Sn4SbP2 in R-3m, Bi(Sn) center (6-fold site), sublattice concentration 1/16 | PET-MAD-S 1.6 (machine-learned potential) | energy of substitution: 0.10 eV